DFT results

We ran DFT (r2SCAN) on cobalt impurity atoms dissolved in TiC [Fm3̄m] (Δμi ≤ 0 and vacancy E_f ≥ 0 as the only bounds on the rich limits, no limits from other compounds) (remark: this method missed its lab check; this route is in doubt) and found that its Q (V_Ti mechanism, equilibrium, Ti-rich, from the most stable site) is 9.87 eV, its activation energy for C-vacancy-mediated diffusion at equilibrium under Ti-rich conditions, referenced to the most stable site is 2.49 eV, its activation energy for Ti-vacancy-mediated diffusion at equilibrium under C-rich conditions, referenced to the most stable site is 9.07 eV and its Q (V_C mechanism, equilibrium, C-rich, from the most stable site) is 4.88 eV.
We ran DFT (r2SCAN) on silicon impurity atoms dissolved in Ti₂N [P4₂/mnm] (Δμi ≤ 0 and vacancy E_f ≥ 0 as the only bounds on the rich limits, no limits from other compounds) (remark: this method missed its lab check) and found that its Q (V_Ti mechanism, equilibrium, Ti-rich, from the most stable site) is 7.89 eV and its activation energy for Ti-vacancy-mediated diffusion at equilibrium under N-rich conditions, referenced to the most stable site is 3.39 eV.
When dissolved Sn in Ti5Si3 [P63/mcm] (rich limits set by the pure elements or spontaneous vacancies, ignoring other compounds) is calculated with RPBE on r2SCAN geometries (remark: the same calculation in r2SCAN missed its lab check; this route is in doubt), the Q (V_Ti mechanism, equilibrium, Ti-rich, from the most stable site) is 7.33 eV and the activation energy for Ti-vacancy-mediated diffusion at equilibrium under Si-rich conditions, referenced to the most stable site is 3.51 eV.
When hafnium impurity atoms dissolved in TiSi₂ [Fddd] (Δμi ≤ 0 and vacancy E_f ≥ 0 as the only bounds on the rich limits, no limits from other compounds) is calculated with DFT (r2SCAN) (remark: this method missed its lab check; this route is in doubt), the Q (V_Ti mechanism, equilibrium, Ti-rich, from the most stable site) is 8.09 eV and the activation energy for Ti-vacancy-mediated diffusion at equilibrium under Si-rich conditions, referenced to the most stable site is 6.50 eV.